Compound & Case & Functional & Remark & Result \\
\hline
gaseous InMe2(NC4H8) & name: dimethyl(pyrrolidino)indium & binary-encounter-Bethe (BEB) theory on G0W0 levels//ωB97X-D3(BJ) & not checked against measurements & electron-impact ionization rate coefficient (Maxwellian electrons, kT = 2 eV) 9.4e-16 m³/s; electron-impact ionization rate coefficient (Maxwellian electrons, kT = 3 eV) 6.3e-15 m³/s; electron-impact ionization rate coefficient (Maxwellian electrons, kT = 5 eV) 3.7e-14 m³/s; electron-impact ionization rate coefficient (Maxwellian electrons, kT = 10 eV) 1.8e-13 m³/s \\
the reaction CH3CH* → CH3C* + H* on Al/Cu-terminated η2-CuAl(001) (axes b < c < a) & - & harmonic transition-state theory on RPBE//rev-vdW-DF2 & - & log10 of the forward rate constant in s⁻¹ (200 °C) -4.4; log10 of the forward rate constant in s⁻¹ (300 °C) -1.3; log10 of the forward rate constant in s⁻¹ (400 °C) 0.9; log10 of the backward rate constant in s⁻¹ (300 °C, per site at unit coverages) 2.4 \\
pristine (111) facet of Cu2O & recoil ejection of Cu from the surface, outward normal impulse on the copper atom, bound to 1 surface oxygen atom and recessed 1.23 Å from the highest atom, recoil energy 4.418 eV, one trajectory in a 1.24 nm² cell at 0 K & r2SCAN molecular dynamics & may be off, as the trajectory didn't conserve energy well & rise of the Cu (at 138.57 fs) 3.52 Å; rise of the Cu (at 174.57 fs) 4.01 Å; rise of the Cu (at 219.57 fs) 4.53 Å \\
reaction AlH3(N(CH3)3)* → AlH2(N(CH3)3)* + H* on Al-terminated Al3Ti(110) precovered with 15.0 F per nm² & in-plane cell area 1.4 nm² & r2SCAN+rVV10//rev-vdW-DF2 & the same calculation in rev-vdW-DF2 missed its lab check on clean surfaces' barriers; the surface itself rearranges; the layer rearranges into a lower form than its reference; an adsorbed state may be short-lived; it may split as it lands; the layer has a lower arrangement that the search missed; the barrier may be far too high, as the path may not begin at the reactant's lowest pose; counts from the reactant's rearranged layer; the top may be too high, as its layer is in a higher form than the reactant's; may include a further rebuilding of the surface & activation barrier from the adsorbed reactant 1.00 eV \\